[DFT-LDA] (11-20) cadmium tin diarsenide surface (R-3m), 4.0 Å slab: surface energy = 0.5 J/m2
[SCAN] RuCoNi3Al5 (Amm2): density of states within about 0.4 eV of the Fermi level = 0.313 states/eV per atom, spin polarisation near the Fermi level = 0.32 %, largest spin moment on one atom = 1.223 μB
[DFT (PBEsol)] Mg2Zn5O7 (R3m), neutral O vacancy (site 1 of 7), 42-atom cell, from the pure elements: formation energy = 5.3 eV
[DFT (PBEsol)] Al4As2InP3 (R3m), neutral missing Al atom (VAl) (site 1 of 4), vs. pure elements, 40 atoms/cell (remark: doubtful: it includes the strain energy of another functional's geometry): formation energy = 4.0 eV